HSE06 hybrid DFT gives TiGeN$_{2}$O (Cc) an average volume per atom of 15.3 Å3/atom.
HISS gives Ni3Ti-type TiPd$_{3}$ a density of states N(E) averaged over approximately E$_{F}$ ± 0.4 eV of 0.227 states/eV per atom.
HSE06 hybrid DFT predicts that a neutral $\mathrm{V_{P}}$ center in Ag$_{3}$PSe$_{4}$ (P-43n) (cell size N$_{atoms}$ = 32) (remark: doubtful: the moment doesn't fit the electron count, so bands are partly filled on this k-mesh) has a theoretical gap between the highest occupied and lowest unoccupied levels of 0.000 eV, a total magnetization of the cell of 4.25 Bohr magnetons and a largest local magnetic moment (spin contribution) of 0.496 Bohr magnetons.
DFT (PBEsol) predicts that a TaMo(1 0 0) slab (C2/m) (11.9 Å thick film) has a surface energy σ of 3.22 J/m2.